DFT results

r2SCAN gives amorphous N₂₀W₈₀ (remark: a learned potential made the glass; this method failed its lab check) a κ_tot at 600 K of 9.40 W m⁻¹ K⁻¹.